We ran r2SCAN+rVV10 on Au1 Ba2 N1 (R3̄m, no. 166) and found that its shear modulus is 18.7 GPa, its Young's modulus is 49.1 GPa, its Poisson ratio is 0.31, its density is 7.32 g/cm³, its hydrostatic bulk modulus is 42.7 GPa and its universal anisotropy index is 1.6.